Calculated properties

At the r2SCAN+rVV10 level, Y3AlSb4 [Pmn21] shows an E_f of -1.02 eV/atom.